rev-vdW-DF2 predicts that the band of the bend of CH bonded to two C (the 6th highest in wavenumber of 7 such; one mode per cell) at the reacting site after the step Si-H* + CoCp2 → Si-C5H5* + CoH(C5H5) on (2×1)-reconstructed Si(100) surface with each dimer atom capped by a single H (1.2 nm² per periodic cell) (remark: the product may have lower forms) has a vibrational frequency in the harmonic approximation of 743 cm⁻¹.
rev-vdW-DF2 gives the band of the O-H stretch of weakly hydrogen-bonded OH bonded to Si (the higher in wavenumber of 2 such; 2 modes per cell) at the reacting site before the step O-SiMe3* + MoO2Cl2 → O-MoO2Cl* + SiMe3Cl (earlier: SiMe3(NMe2) binds at O-H and loses NMe2 as HNMe2) on hydroxylated α-cristobalite SiO₂(101) (single silanols, 4.9 OH/nm²) (1.6 nm² per periodic cell) (remark: such values missed their lab check in r2SCAN+rVV10) an intensity-weighted ⟨ν̃_harm⟩ of 3608 cm⁻¹.
rev-vdW-DF2 gives the band of the bend of OH bonded to Mo (mixed with the Hf-O stretch of O bonded to Hf and Mo; one mode per cell) at the reacting site after the step O-MoO2Cl* + H2O → O-MoO2(OH)* + HCl (earlier: MoO2Cl2 binds at O-H and loses Cl as HCl) on hydroxyl-terminated monoclinic HfO₂(1̄11) with 2.3 terminal and 2.3 bridged OH per nm² (1.3 nm² per periodic cell) (remark: such values missed their lab check in r2SCAN+rVV10; the product may have lower forms) a vibrational frequency in the harmonic approximation of 553 cm⁻¹.